Gd2RuGe2 [#12] by r²SCAN → crystallographic density D_x 8.83 g cm⁻³, decomposition energy ΔE_d (compound minus competing phases) -19 meV atom⁻¹, atomization energy per atom 5.24 eV atom⁻¹, N(E_F) 0.47 per eV per atom
Na2LiSb [#63] by GGA-PBE → crystallographic density D_x 2.67 g cm⁻³, decomposition energy ΔE_d (compound minus competing phases) 62 meV atom⁻¹, atomization energy per atom 2.07 eV atom⁻¹
Na2SrBi2O5 [#1] by r²SCAN+rVV10 → crystallographic density D_x 6.69 g cm⁻³, atomization energy per atom 4.18 eV atom⁻¹
Mg(BF4)2 [P-3m1] by r²SCAN+rVV10 → crystallographic density D_x 2.97 g cm⁻³, decomposition energy ΔE_d (compound minus competing phases) 38 meV atom⁻¹, atomization energy per atom 5.23 eV atom⁻¹
lithium iron dioxide [#115] by GGA-PBE → crystallographic density D_x 3.59 g cm⁻³, decomposition energy ΔE_d (compound minus competing phases) 13 meV atom⁻¹, atomization energy per atom 4.84 eV atom⁻¹; vs measured: LiFeO2 (cubic, Fm-3m): density 4.368 g/cm³ (single crystal)
VNBr2 [#12] by r²SCAN+rVV10 → crystallographic density D_x 4.12 g cm⁻³, decomposition energy ΔE_d (compound minus competing phases) 6 meV atom⁻¹, atomization energy per atom 4.19 eV atom⁻¹
Co3ReO6 [#2] by r²SCAN+U → crystallographic density D_x 6.92 g cm⁻³, decomposition energy ΔE_d (compound minus competing phases) 66 meV atom⁻¹
Ba4S3I2 [#12] by r²SCAN+rVV10 → crystallographic density D_x 4.20 g cm⁻³, decomposition energy ΔE_d (compound minus competing phases) 79 meV atom⁻¹, atomization energy per atom 4.59 eV atom⁻¹